First-principles data

Al3In2Ga3N8 in P-4, no. 81 by SCAN (remark: doubtful: it includes the strain energy of another functional's geometry) → energy of mixing ΔE_mix (reference states: In5Ga3N8 and Al5Ga3N8, both in space group P-4) 41.39 meV per atom